{"formula": "In4TeSe2S", "case": "sheet", "xc": "GAM", "remark": "doubtful", "EA [eV]": 4.21}
{"formula": "B8 AlP", "case": "Mn atom occupying an Al lattice site (MnAl), 1-in-18 replacement", "xc": "LDA", "density of states within about 0.4 eV of the Fermi energy [states/eV per atom]": 0.218, "spin polarisation in the vicinity of the Fermi level [%]": -10.58, "total magnetization of the cell [μB]": 2.919, "largest single-site spin moment (m_max) [μB]": 2.906}
{"formula": "δ′-Ti2N", "sg": "I41/amd", "case": "La substituting for Ti, 1 in 20", "xc": "r²SCAN", "remark": "doubtful", "substitution energy [eV]": 3.45}
{"formula": "Al3Cu2Ir", "sg": "P4/mmm, no. 123", "case": "neutral Al-on-Cu antisite defect (AlCu), supercell size: 24 atoms", "xc": "r²SCAN+SOC", "density of states within about 0.4 eV of the Fermi energy [states/eV per atom]": 0.291}
{"formula": "ReRa2AgS6", "sg": "Fm-3m, no. 225", "xc": "HSEsol", "computed energy gap [eV]": 0.00}
{"formula": "Al3CrZn2O8", "sg": "R-3m, no. 166", "xc": "LDA+U", "largest single-site spin moment (m_max) [μB]": 2.967}
{"formula": "Nb2Ta2As7P", "sg": "P1, no. 1", "xc": "r²SCAN", "Debye temperature Θ_D from the average sound velocity [K]": 437.1}
{"formula": "triclinic NbBiO4", "case": "Sc atom occupying a Nb lattice site (ScNb) (site 1 of 2), 1-in-4 replacement", "xc": "r²SCAN", "remark": "doubtful", "substitution energy [eV]": 1.68}
{"formula": "SnAuAs(100) slab", "sg": "C2, no. 5", "case": "6.7 Å thick film", "xc": "optB88-vdW", "remark": "doubtful", "work function [eV]": 4.80}
{"formula": "K2P3", "sg": "Fddd, no. 70", "case": "neutral P-site vacancy (VP) (site 1 of 2), supercell size: 40 atoms", "xc": "GW (G0W0 from r²SCAN)", "computed HOMO-LUMO gap [eV]": 1.457}
{"formula": "SnNiCoZr(110) slab", "sg": "F-43m, no. 216", "case": "8.8 Å thick film", "xc": "HSE06", "remark": "doubtful: it includes the strain energy of another functional's geometry", "γ_surf [J/m^2]": 1.51}
{"formula": "Al6Rh3WNb2", "sg": "Cmmm, no. 65", "xc": "r²SCAN", "bulk modulus B_0 [GPa]": 186}
{"formula": "UNa2I6", "sg": "R-3, no. 148", "xc": "rVV10", "net magnetic moment μ [μB per atom]": 0.22}
{"formula": "GaInTi6Se", "sg": "F-43m, no. 216", "xc": "r²SCAN+SOC", "enthalpy of formation [eV/atom]": -0.38}
{"formula": "CdPb5Se6(010) slab", "sg": "C2/m, no. 12", "case": "19.1 Å thick film", "xc": "optPBE-vdW", "EA [eV]": 4.10}
{"formula": "Sr4Mg3", "sg": "P6/mmm", "case": "neutral Sr vacancy (8-fold site), 42-atom cell", "xc": "GGA-PBEsol", "density of states within about 0.4 eV of the Fermi energy [states/eV per atom]": 1.074}
{"formula": "Ni3Mn", "sg": "P6_3/mmc, no. 194", "xc": "GGA-PBEsol", "net magnetic moment μ [μB per atom]": 1.12, "lab value": "Ni3Mn (phase not stated): saturation moment per atom = 1.02 μB"}
{"formula": "Ge4Si5C3", "sg": "P3m1, no. 156", "xc": "r²SCAN", "unit-cell edge length a [angstrom]": 3.492, "c lattice constant [angstrom]": 18.07}
{"formula": "Sn2VS2Se4", "sg": "Cm, no. 8", "case": "two-dimensional crystal, 1L", "xc": "rVV10", "enthalpy of formation [eV/atom]": -0.34}
{"formula": "ZnP2(100) slab", "sg": "Pna2_1, no. 33", "case": "4.6 Å thick film", "xc": "r²SCAN", "computed energy gap [eV]": 1.78, "lab value": "bulk ZnP2 (β): band gap = 1.6 eV (single crystal, direct, forbidden transition, E perpendicular to c, optical absorption)"}
{"formula": "GaCu2PdSc4(10-10) slab", "sg": "R-3m, no. 166", "case": "5.3 Å thick film", "xc": "GAM", "remark": "doubtful: it includes the strain energy of another functional's geometry", "γ_surf [J/m^2]": 1.69}
{"formula": "RaTe(110) slab", "sg": "Fm-3m, no. 225", "case": "12.6 Å thick film", "xc": "HSE06", "computed energy gap [eV]": 2.04}
{"formula": "ZnCuMg4(100) slab", "sg": "I422, no. 97", "case": "9.8 Å thick film", "xc": "HSE06", "work function [eV]": 3.58}
{"formula": "GaRuCaSr", "sg": "Pm, no. 6", "xc": "r²SCAN", "density of states within about 0.4 eV of the Fermi energy [states/eV per atom]": 0.640, "mixing energy relative to Sr2RuGa and Ca2RuGa in the R3m structure [meV/atom]": 3.684}
{"formula": "V5Pd", "sg": "C2/m", "xc": "SevenNet-l3i5 (machine-learned potential)", "enthalpy of formation [eV/atom]": -0.05}
{"formula": "Sn2RhLa6(10-10) slab", "sg": "P-62m, no. 189", "case": "14.7 Å thick film", "xc": "GGA-PBEsol", "work function [eV]": 2.66}
{"formula": "Sn3HgSbAs(010) slab", "sg": "P2_1/m, no. 11", "case": "4.1 Å thick film", "xc": "HSE06", "computed energy gap [eV]": 0.00}
{"formula": "MoO2Cl2", "case": "F atom occupying an O lattice site (FO) (site 2 of 2) in a sheet, 1-in-8 replacement", "xc": "r²SCAN+rVV10", "EA [eV]": 5.83}
{"formula": "Ga3Zn8Sr3", "sg": "P-1, no. 2", "xc": "MVS", "density of states within about 0.4 eV of the Fermi energy [states/eV per atom]": 0.366}
{"formula": "SrCa5Se6", "sg": "C2/m", "xc": "PET-OMat-S+D3(BJ) (machine-learned potential)", "enthalpy of formation [eV/atom]": -2.09}
{"formula": "Sb6Te3Se", "sg": "Pm, no. 6", "xc": "GGA-PBEsol", "enthalpy of formation [eV/atom]": -0.06}
{"formula": "Pb4Se3Te", "sg": "Imm2", "case": "In substituting for Pb (site 2 of 3), 1 in 16", "xc": "MS1", "remark": "doubtful: it includes the strain energy of another functional's geometry", "substitution energy [eV]": 0.42}